{"compound": "tetragonal ZrO₂ (P42/nmc) whose cation sites are 6.25% La and 6.25% Gd and whose O sites are 3.12% vacant for charge compensation", "system": "relaxed lattice parameters and positions (zero stress), one Zr₂₈La₂Gd₂O₆₂ SQS, no configurational averaging", "method": "DFT-LDA", "remark": "not checked against measurements; 4f levels left out", "theoretical band gap (counting any defect levels) [eV]": 3.89}
{"compound": "one Cs adatom on free-standing graphene with a H-saturated four-atom hole (one C and its three neighbours removed), one H per each of 6 edge atoms", "system": "saddle-point geometry for through-sheet diffusion", "method": "r²SCAN+rVV10", "deformation energy of the sheet [eV]": 2.05}